Computed values

compound  space group  system  method  remark  work function φ [eV]  measured
1T-TiSe₂  -  sheet, 1L  PBE+D3(BJ)  -  5.29  -
ordered PtGe₀.₅Si₀.₅ (010)  Pmc2₁  slab thickness = 18.0 Å  LDA  -  4.94  -
C  R-3m  sheet, 2 layers thick  rev-vdW-DF2  doubtful  4.42  C (graphene): work function 4.5 eV (monolayer, pristine, undoped)
PtSeTe (11-20)  P3m1  slab thickness = 9.8 Å  PBEsol  -  4.76  -
gamma′-TaCo₃ (111)  -  slab thickness = 6.2 Å  WC  -  5.06  -
PtNi2Si6  P-3m1  (11-20) surface, 5.9 Å film  PBEsol  -  4.88  -
B1 ZrN (001)  -  slab thickness = 13.8 Å  PBE  -  2.31  ZrN (Fm-3m): work function 3.9 eV
Y₂CoAgBi₂ (11-20)  R3m  slab thickness = 7.0 Å  PBEsol  -  3.81  -
ScSbSe2Te  R3m  sheet, 2 layers  LDA  doubtful  5.76  -
Ag  -  (001) film, ~10 Å thick, outermost Ag replaced by Au  PBE  -  4.96  -
Nb2Se3  P21/m  (010) surface, 6.9 Å film  LDA  -  5.14  -
GdInN₂ (11-20)  R-3m  slab thickness = 5.2 Å  PBE  -  3.50  -
MnP-type PtSi (010)  -  slab thickness = 7.2 Å  PBE+rVV10L  -  4.94  PtSi (Pnma): work function 5.4 eV (approximate mid-value of reported values)
PtNiGeSi (100)  Pmn2₁  slab thickness = 5.2 Å  PBEsol  -  4.63  -
ordered Hf₀.₄Zr₀.₆N (010)  Immm  slab thickness = 9.1 Å  PBEsol  -  2.23  -
Ni2GeSi  P21/m  (010) surface, 6.7 Å film  LDA  -  4.97  -
LaRu₂Si₂ (100)  I4/mmm  slab thickness = 8.4 Å  PBEsol  -  4.26  -
C49 HfSi2  Cmcm  (100) surface, 9.1 Å film  PBEsol  -  4.60  HfSi2 (Cmcm): work function 4.51 eV (298 K)
BiSbSTe₂  -  As-for-Te substitution (next to 3 Sb) in a sheet, 7.14% As-doped  PBEsol  doubtful: the k-mesh, or the interpolation on it, may be too coarse  5.16  -
A7 Sb (0001)  -  slab thickness = 11.1 Å  PBEsol  doubtful  4.45  Sb (R-3m): work function 4.7 eV
Co (111)  Fm-3m  slab thickness = 8.0 Å  PBEsol  -  5.16  Co (fcc, Fm-3m): work function 5 eV
ordered TiSi₀.₅Ge₀.₅  -  (010) film, thickness ≈ 7 Å, indices referred to the ordered cell, Pb substituted for the outermost Ge  r²SCAN  -  4.17  -
CaC₂ (001)  Cmcm  slab thickness = 9.5 Å  LDA  -  2.47  -
L10 PdPt (101)  -  slab thickness = 6.7 Å  LDA  -  5.81  -
WMoB4  R3m  (11-20) surface, 9.0 Å film  PBEsol  -  4.99  -
Ni3S2  R32  (0001) surface, 4.7 Å film  PBE  -  5.05  -
CSi₄ (010)  C2/m  slab thickness = 5.2 Å  PBEsol  -  4.63  -
PtCoOSe  R3m  (11-20) surface, 7.7 Å film  PBE  -  4.67  -
NiCu₅ (110)  P4/mmm  slab thickness = 3.6 Å  rSCAN  -  4.92  -
ε-FeSi-type NiSi (001)  -  slab thickness = 9.0 Å  PBE  -  4.71  NiSi (Pnma): work function 4.7 eV
rutile RuO₂ (001)  -  slab thickness = 6.2 Å  PBE  -  4.53  RuO2 (P42/mnm): work function 4.9 eV
Ru (0001)  -  slab thickness = 8.6 Å  PBEsol  -  5.24  work function 5.52 eV (single crystal, (0001) face, photoemission)